gaseous CoCp(CO)(thf)⁺, doublet, cation of: carbonyl(cyclopentadienyl)(tetrahydrofuran)cobalt; B2GP-PLYP-D3(BJ)//ωB97X-D3(BJ) (remark: spin-contaminated); quartet–doublet electronic energy gap (EQ − ED) 0.45 eV
gaseous Co(MeCp)(chd)⁻, doublet, anion of: (1,3-cyclohexadiene)(methylcyclopentadienyl)cobalt; B2GP-PLYP-D3(BJ)//ωB97X-D3(BJ) (remark: spin-contaminated); quartet–doublet electronic energy gap (EQ − ED) 0.73 eV